DFT results

compound, space group, case, theory, remark, result
orthorhombic CsPbClI2, Pmmm, P = 3 GPa, WC, -, average electron effective mass 0.28 m₀
rhombohedral In3Al4P4As3, R3m, -, GFN1-xTB (tight binding), without LO-TO splitting, maximum zone-center phonon frequency (no LO-TO splitting) 417 cm⁻¹
tetragonal La2RuScO6 (lanthanum ruthenium scandium oxide), P4/mmm, -, DFT (PBE), doubtful: it includes the strain energy of another functional's geometry, ΔEf -2.7 eV per atom
tetragonal InGa2N3 (indium gallium nitride), I-4m2, uniaxially strained by +1% along [001], GFN1-xTB (tight binding), -, lowest q = 0 optical phonon frequency ν_opt (minus sign if imaginary) 89.39 cm⁻¹
rorisite (CaFCl), -, -, DFT (PBE), -, calculated smallest direct gap 5.680 eV
orthorhombic ordered Sb2Se1.5Te1.5, Pmn21, "(010) biaxial strain, ε = -1%", DFT-LDA, doubtful: the gap is so narrow that the bands may be inverted, orientationally averaged effective hole mass (harmonic average) 0.797 m₀
hexagonal ordered ScGa0.5Al0.5O3, P-6m2, "(11-20) biaxial strain, ε = -1.2%", SevenNet-0 (machine-learned potential), -, "strain energy 2.749 meV per atom; average in-plane normal stress (+ tensile, − compressive) -3.339 GPa"
hexagonal intermetallic Pt3Zn3Sn2, P-6m2, -, DFT (PBEsol), -, lattice constant a 6.059 Å; lattice constant c 4.157 Å; crystal density 12.80 g/cm^3; ⟨dNN⟩ 2.684 Å; d_min(Sn–first shell) 2.749 Å; maximum distance from Sn to its first-shell neighbors 3.034 Å